Computed values

| crystal | system | method | remark | result |
|---|---|---|---|---|
| amorphous Ga-Zn-O with Ga:Zn = 5:1 | O atom (neighbours Ga at 1.82 Å (which has 4 O), Ga at 1.84 Å (4 O), Zn at 2.00 Å (4 O)), undefected host, quenched structure no. 7, broadening width 1 eV, energies corrected to reproduce the experimental peak in ZnO | LAK with a full core hole on r2SCAN geometries | not checked against measurements; a learned potential made the glass | O K-edge absorption cross section at the 1st of 2 peaks 1.25 Mb; σ$_{peak}$ (O K-edge, 2nd of 2 peaks) 0.82 Mb |
| amorphous In-Zn-O with In:Zn = 1:5 | O atom (bonded to 2 In and 2 Zn; 2.76 Å from the defect) at interstitial H (charge -1; as a hydroxyl; nearest metals Zn at 2.4 Å, Zn at 2.4 Å, Zn at 2.6 Å, Zn at 2.8 Å and In at 2.9 Å) | r2SCAN | such values missed their lab check; a learned potential made the glass; it may ionize in a larger cell; metals trap two of the electrons, and in HSE06 such forms are almost never as stable as charge +1 | ¹⁷O quadrupolar coupling constant C_Q -1.39 MHz; quadrupolar asymmetry 0.69 |